Calculations on the (11-20) surface of Co5Pd3 in R3m (5.2 Å film) with DFT (r2SCAN) yield an electronic density of states near the Fermi level (within about 0.2 eV) of 0.717 states/eV per atom, a spin polarisation near the Fermi level of -54.05 % and a maximum local spin moment of 2.243 Bohr magnetons.